Simulation summary

[HSE] SrMg3Cd2 (P6/mmm): calculated band gap = 0.00 eV